{"compound": "CsAlPo2", "space_group": "C2/c", "method": "r2SCAN+rVV10", "formation energy [eV/atom]": -0.76}
{"compound": "Ga2Se3", "space_group": "P6122", "method": "r2SCAN+rVV10", "elastic constant (C11) [GPa]": 81.2, "elastic constant (C12) [GPa]": 29.9, "elastic constant (C13) [GPa]": 16.7, "elastic constant (C33) [GPa]": 58.4, "elastic constant (C44) [GPa]": 18.9}
{"compound": "Bi₃Pd₁₂Ti", "space_group": "P4/mmm, No. 123", "method": "DFT-r2SCAN", "formation energy [eV/atom]": -0.32}
{"compound": "C₂Cr₃Ga₂Nb", "space_group": "P3m1, No. 156", "method": "DFT-r2SCAN", "volume [Å³/atom]": 12.6}
{"compound": "As₄Mg₂Sr₃", "space_group": "C2/m, No. 12", "method": "r2SCAN+rVV10", "volume [Å³/atom]": 26.2}
{"compound": "Mg₃Ni₂Sn", "space_group": "Fd3̄m, No. 227", "method": "DFT-r2SCAN", "colour CIELAB (L*)": 83, "colour CIELAB (a*)": 4, "colour CIELAB (b*)": 1, "colour CIELAB (C*)": 4}
{"compound": "B₄Ni₄Zr", "space_group": "P4₂/nmc, No. 137", "method": "DFT-r2SCAN", "field gradient Vzz (Zr) [×10²¹ V/m²]": -4.59, "field gradient's asymmetry (Zr)": 0.00, "quadrupole coupling size (Zr) [MHz]": 19.5, "highest NQR line (Zr) [MHz]": 5.86, "field gradient Vzz (Ni) [×10²¹ V/m²]": 2.12, "field gradient's asymmetry (Ni)": 0.19}
{"compound": "BiGa₄Zn", "space_group": "C2/m, No. 12", "method": "DFT-r2SCAN", "states at the Fermi level [per eV per atom]": 0.20}
{"compound": "C₄₀H₂₄F₄N₂O₈Ru₂", "space_group": "P1̄, No. 2", "method": "r2SCAN+rVV10", "plasma frequency [eV]": 0.40, "rms Fermi velocity [×10⁵ m/s]": 0.75, "resistivity times mean free path [×10⁻¹⁶ Ω m²]": 403, "lowest plasma frequency [eV]": 0.02, "highest plasma frequency [eV]": 0.70, "resistivity times mean free path along best axis [×10⁻¹⁶ Ω m²]": 139}
{"compound": "Li₂NiPb₂PdSc₂", "space_group": "P4̄m2, No. 115", "method": "r2SCAN shifted to the HSE06 gap + SOC", "theoretical onset above band gap [eV]": 0.49, "onset of direct absorption at 10 per μm [eV]": 1.01, "direct absorption at 589 nm [per μm]": 52, "efficiency of an ideal solar cell 0.5 μm thick by direct absorption [%]": 4.8}
{"compound": "AgCu₈Sc₃", "space_group": "P3m1, No. 156", "method": "DFT-r2SCAN", "states at the Fermi level [per eV per atom]": 0.68}
{"compound": "La4AuGeO", "space_group": "Cmcm", "method": "DFT-r2SCAN", "theoretical band gap with spin-orbit coupling [eV]": 0.00}